Simulation summary

PuRh2 [Fd-3m], (110) surface, half a layer of Rh termination above PuRh, Rh, PuRh, Rh, PuRh, Rh and PuRh; DFT-r2SCAN; surface energy 1.73 J/m²